Computed values

FeCoAs (space group P31m), iridium incorporated on the cobalt sublattice, substituted fraction x = 1/9 / DFT-r2SCAN / lattice parameter a: 6.065 Å / c lattice constant: 3.598 Å / avg. dopant–NN distance (12 neighbors): 2.664 Å / relative variation of the volume per atom: 1.952 %
GaAl3As2Sb2 (space group P3m1), (11-20) surface, 6.3 Å film / PET-OMAD-S (machine-learned potential) / E_surf: 0.56 J/m²
cobalt trichloride, sheet / mBEEF / ionization potential (IP): 7.74 eV
MoFe4Pt (space group F-43m), neutral Mo vacancy, 24-atom cell, from the pure elements / rMS-RPBEl (remark: doubtful: it includes the strain energy of another functional's geometry) / ΔE_f: 2.92 eV
Sr3CaO4 (space group Pm-3m), phosphorus incorporated on the oxygen sublattice (next to 2 Ca and 4 Sr), substituted fraction x = 1/16 / DFT-PBEsol / net spin magnetisation per cell: 1 μ_B / largest atomic spin magnetic moment: 0.526 μ_B
MgPd8 (space group I4/mmm) / PET-OMat-S (machine-learned potential) / bulk modulus B_0: 146 GPa
Au5Zn2 (space group C2/c), (001) surface, 3.7 Å film / DFT-HSE06 / density of states within about 0.2 eV of the Fermi energy: 0.228 states/eV per atom
MnFe3Ni8 (space group C2), cobalt incorporated on the iron sublattice (next to 12 Ni), substituted fraction x = 1/12 / DFT-PBEsol / lattice parameter a: 4.928 Å / b: 4.930 Å / c lattice constant: 10.94 Å / avg. dopant–NN distance (12 neighbors): 2.459 Å / relative variation of the volume per atom: -0.141 %
B6As5Sb (space group Pm), aluminum incorporated on the boron sublattice (site 6 of 6), substituted fraction x = 1/24 / DFT-HSE06 / substitution energy E_sub: 0.59 eV
Cd2Zn6SeS5Te2 (space group Cm) / PET-OMat-S (machine-learned potential) / shear sound speed (polycrystalline): 2.237 km s⁻¹ / Debye characteristic temperature from elastic data: 257.0 K
LaYNiCu (space group Amm2) / PET-OMat-S (machine-learned potential) / ΔE_f: -0.30 eV per atom
Mg2HfZrRh4 (space group P4/mmm), neutral Mg vacancy (site 1 of 2), 32-atom cell / HSEsol / density of states within about 0.4 eV of the Fermi energy: 0.215 states/eV per atom